First-principles data

According to DFT (LDA), NiAs-type AlP (space group P63/mmc) (at 4 GPa) has a mean atomic volume of 15.1 Å3/atom.
According to hybrid DFT (HSE06), ordered In0.25Al0.25Ga0.5P0.75As0.25 (space group Pm) has a calculated VBM–CBM gap of 1.90 eV.
At the DFT-PBEsol level, BaPb3O4 (space group I4mm) (+0.75% uniaxial strain along [100]) shows a mean atomic volume of 20.4 Å3/atom.
According to DFT (r2SCAN), NbW5Mo2 (space group I4/mmm) has a length of lattice vector a of 6.357 Å, a c-axis length of 6.358 Å, a volumetric mass density of 15.56 g/cc and an average distance from each atom to its closest neighbor of 2.753 Å.